Calculated properties

compound  symmetry  case  theory  remark  result
Ge(110) surface with its remaining dangling bonds terminated by H  -  reaction GeCl2(g) → GeCl2* (addition to dangling bonds; the Ge atom bridges the two sites) at two bonded surface atoms (bare Ge and bare Ge), 1.36 nm² cell  RPBE//r²SCAN+rVV10  not checked against measurements  E_rxn (product vs. separated reactants) 0.02 eV
the reaction SiFCH3* → CH3* + SiF* on Si-terminated Mo5Si3(110)  -  -  rev-vdW-DF2  this method missed its lab check  ETS − EIS, with the adsorbed reactant as initial state 1.48 eV
ordered Mg0.5Zn0.5O  Pmc21, #26  Ru_{Mg} defect, an ordered alloy  r²SCAN with HSE06 band edges  -  E_ZPL (hole capture, initial charge 0) 2.94 eV; relaxation energy for hole capture in charge state 0 1.00 eV; average phonon energy ⟨ħω⟩ for hole trapping at a defect of charge 0 49 meV; Huang–Rhys factor S (lower bound, hole capture, q = 0) 20.4; classical barrier height Eb for nonradiative h⁺ capture at q = 0 0.94 eV; emission FWHM at room temperature for hole capture in charge state 0 0.61 eV
bare Pt(111)  -  ordered monolayer of the thiol C6H5F9S (R-SH → RS* + ½ H2, R = 1H,1H,2H,2H-perfluorohexyl), 3 molecules per nm², 1 per cell  r²SCAN+rVV10 on rev-vdW-DF2 geometries  this kind of calculation missed its lab check; such changes were mostly too negative  work function shift relative to the uncoated surface -0.89 eV
ordered Mg0.75Cd0.25Te  P-43m, #215  Ge_{Te} defect, an ordered alloy  r²SCAN+rVV10 with HSE06 band edges  a further charge may be stable  lowest stable defect charge state -2 e
amorphous mixed oxide of indium, gallium and zinc in the atomic proportions 1:2:1  -  O atom (bonded to 3 In and 1 Ga; 3.44 Å from the defect) at an O vacancy (charge 0; the missing O was bonded to 1 In and 2 Zn; nearest metals Zn at 1.6 Å, In at 1.6 Å, Zn at 1.9 Å, Ga at 3.4 Å and Ga at 3.6 Å)  LAK on r²SCAN geometries  such values missed their lab check; a learned potential made the glass  ¹⁷O quadrupolar coupling constant C_Q 1.99 MHz
rutile TiO2 with 1 Al for Ti and 1 interstitial H in 8 formula units  -  lowest arrangement found, (101) film clamped to the lattice of MoO2, space group P1, the ideal rutile cell's axes  DFT-PBEsol  not checked against measurements; for one orientation of the dopants; the film keeps a shear from its dopants' order  lattice parameter a 4.711 Å; unit-cell edge length b 4.782 Å; lattice constant c 2.906 Å
clean β-Ga2O3(010) surface  -  Si atom (in C3H9Si; bonded to 3 C, and to O of the surface) of reacted SiHMe3 (split into C3H9Si (on O) and H (on Ga)), coverage 0.73 per nm²  r²SCAN ΔSCF on r²SCAN+rVV10 geometries  its lab check passed, but had no case like this; the surface is metastable, as it has a lower form; other products may be lower  EB(Si 2p3/2) (adsorbate-free surface E_vac = 0, calibrated to one experimental line) 106.55 eV